- ScTc (space group Pm-3m): DFT-r2SCAN bulk elastic modulus 129 GPa
- spinel CdIn2Se4: DFT-r2SCAN bulk elastic modulus 60 GPa
- FHfO4V (space group P4/n): r²SCAN+rVV10 bulk elastic modulus 46 GPa
- MgNi2Tb2 (space group P4/mbm): DFT-r2SCAN bulk elastic modulus 74 GPa